Computed values

| Formula | System | Functional | Remark | Result |
|---|---|---|---|---|
| hcp Ru(0001) / 12.3 Si atoms nm⁻² / hcp Ru(0001) | stack order bottom → top, close-packed rows ∥ | LAK + Landauer transport | the same calculation in r2SCAN missed its lab check on sharp joins of pure metals; an idealized interface; a lower structure may exist | RA product 1.28 fΩ m²; R̄ 68.7 %; areal Landauer conductance 0.5346 ×10¹⁵ S/m² |
| the fcc Rh(111) / 7.1 F atoms per nm² / fcc Rh(111) junction | listed from the bottom up, close-packed rows parallel, the two leads aligned | r2SCAN + Landauer transport | this method missed its lab check on sharp joins of pure metals; an idealized interface | RA product 0.409 fΩ m²; R̄ 47.0 %; areal Landauer conductance 1.150 ×10¹⁵ S/m² |
| [1-10] Σ3 asymmetric tilt GB of face-centered cubic Au, boundary plane (77-5)/(-1 -1 11) | - | PBEsol + spin-orbit coupling + Landauer transport | the same calculation in r2SCAN missed its lab check | RA product 0.243 fΩ m²; average probability that an electron coming from the (77-5) grain is reflected 16.2 %; average probability that an electron coming from the (-1 -1 11) grain is reflected 18.4 %; areal Landauer conductance 0.7110 ×10¹⁵ S/m² |
| fcc-Ir Σ9 ATGB with boundary planes (5 5 11) and (1 1 13) and rotation axis [1-10] | - | LAK + Landauer transport | the same calculation in r2SCAN missed its lab check | RA product 0.587 fΩ m²; average probability that an electron coming from the (5 5 11) grain is reflected 53.6 %; average probability that an electron coming from the (1 1 13) grain is reflected 54.0 %; areal Landauer conductance 0.9156 ×10¹⁵ S/m² |
| the fcc Cu(111) / Y-terminated C15 Al2Y(111) junction | listed from the bottom up, matched at 19:4 surface cells, strained by up to 0.4%, each crystal's close-packed rows turned from the last one's by 23° | LAK + Landauer transport | the same calculation in r2SCAN missed its lab check on sharp joins of pure metals; an idealized interface | RA product 1.85 fΩ m²; 1 − T̄ for electrons incident from the lower Cu (T̄ = mean transmission probability) 74.4 %; R̄ (incident from the upper Al2Y) 30.8 %; areal Landauer conductance 0.2850 ×10¹⁵ S/m² |
| the hcp Re(0001) / fcc Rh(111) junction | listed from the bottom up, strained by up to 1.3%, close-packed rows parallel | LAK + Landauer transport | the same calculation in r2SCAN missed its lab check; an idealized interface | RA product 1.50 fΩ m²; 1 − T̄ for electrons incident from the lower Re (T̄ = mean transmission probability) 68.3 %; mean electron reflectance for downward incidence from the upper Rh 78.0 %; areal Landauer conductance 0.4864 ×10¹⁵ S/m² |
| Mo/N/Mo sandwich with bcc (110) leads and an N coverage of 12.5 atoms/nm² | stack order bottom → top, close-packed rows ∥ | r2SCAN + Landauer transport | this method missed its lab check on sharp joins of pure metals; an idealized interface | RA product 1.26 fΩ m²; R̄ 59.4 %; areal Landauer conductance 0.4705 ×10¹⁵ S/m² |
| Σ41 (338)[1-10] symmetric tilt grain boundary in bcc W | - | r2SCAN + Landauer transport | this method missed its lab check; may not be converged | RA product 1.20 fΩ m²; R̄ 50.6 %; areal Landauer conductance 0.4216 ×10¹⁵ S/m² |
| the Σ9 (114)[1-10] symmetric tilt grain boundary in fluorite NiSi2 | - | LAK + Landauer transport | the same calculation in r2SCAN missed its lab check on pure metals' clean boundaries; a lower structure may exist | RA product 4.92 fΩ m²; R̄ 71.5 %; areal Landauer conductance 0.1455 ×10¹⁵ S/m² |
| Si-terminated fluorite CoSi2(111) / C54 TiSi2(001) junction | stacking order from bottom to top, 7:4 coincidence of surface cells, maximum strain 2.3%, 10° twist between close-packed rows of successive crystals, axes chosen so that a < b < c | LAK + Landauer transport | the same calculation in r2SCAN missed its lab check on sharp joins of pure metals; an idealized interface | RA product 2.28 fΩ m²; average reflected fraction of electrons incident from the lower CoSi2 crystal 68.8 %; R̄ (incident from the upper TiSi2) 49.7 %; areal Landauer conductance 0.2604 ×10¹⁵ S/m² |
| fcc Rh(111) / Mo-terminated A15 Mo3Si(001) junction | stack order bottom → top, 15:4 coincidence-lattice match, strained by at most 1.4%, twist angle 14° between consecutive crystals' close-packed rows | LAK + Landauer transport | the same calculation in r2SCAN missed its lab check on sharp joins of pure metals; an idealized interface; may not be converged | RA product 1.35 fΩ m²; 1 − T̄ for electrons incident from the lower Rh (T̄ = mean transmission probability) 79.5 %; R̄ (incident from the upper Mo3Si) 43.8 %; areal Landauer conductance 0.4572 ×10¹⁵ S/m² |
| Σ21 (111) twist grain boundary in rock-salt TiN | - | LAK + Landauer transport | the same calculation in r2SCAN missed its lab check on pure metals' clean boundaries | RA product 0.947 fΩ m²; R̄ 55.6 %; areal Landauer conductance 0.5874 ×10¹⁵ S/m² |
| Al-terminated θ-CuAl2(110) / about 5 Å of melt-quenched TaN / Al-terminated θ-CuAl2(110) junction | lowest-E of 3 small models, layers in order from the bottom up, parallel close-packed rows | PBEsol + Landauer transport | the same calculation in r2SCAN missed its lab check on sharp joins of pure metals; a learned potential made the glass; the film has reacted with the leads | RA product 2.89 fΩ m²; R̄ 72.5 %; areal Landauer conductance 0.2511 ×10¹⁵ S/m² |
| bcc-Mo(110)/2-monolayer bcc-Ta(110)/bcc-Mo(110) stack | stack given from the bottom up, maximum strain 3.1%, parallel close-packed rows | PBEsol + Landauer transport | the same calculation in r2SCAN missed its lab check on sharp joins of pure metals; an idealized interface | RA product 0.714 fΩ m²; R̄ 45.6 %; areal Landauer conductance 0.6396 ×10¹⁵ S/m² |
| the a fault with a vector of about [0.45 -0.41 0.5], which began as the Al-rich antiphase boundary on (2 1 0) with displacement vector 1/2[1 -1 1] in CsCl-type RuAl | - | PBEsol + Landauer transport | the same calculation in r2SCAN missed its lab check on pure metals' clean boundaries; it slid to another displacement vector as it relaxed | RA product 1.92 fΩ m²; R̄ 72.0 %; areal Landauer conductance 0.3745 ×10¹⁵ S/m² |
| Σ49 (853)[-111] symmetric tilt grain boundary in fcc Cu | - | LAK + Landauer transport | the same calculation in r2SCAN missed its lab check | RA product 0.170 fΩ m²; R̄ 16.2 %; areal Landauer conductance 0.9518 ×10¹⁵ S/m² |